Computed values

At the DFT (r2SCAN) level, Mn1 Pd3 Ti8 (P4/mmm) shows an electron population outside the atomic regions per formula unit of 0.42. According to DFT (r2SCAN), Sc4 Zr5 (I4/mmm) has an electron population outside the atomic regions per formula unit of 0.08. At the DFT (r2SCAN) level, Co1 Ti5 (P63/mmc) shows an electron population outside the atomic regions per formula unit of 0.11. According to DFT (r2SCAN), Mg5 Zr1 (P-1) has an electron population outside the atomic regions per formula unit of 0.15.